Simulation summary

At the GGA-PBEsol level, Cd substituting for Li in LiNi2Tl in P63/mmc (1 in 6) shows an average DOS within approximately ±0.4 eV of the Fermi level of 0.720 states/eV per atom. According to r²SCAN, marcasite-type RuTe2(010) surface (16.0 Å thick film) (remark: doubtful: it includes the strain energy of another functional's geometry) has a specific surface energy of 1.04 J/m^2.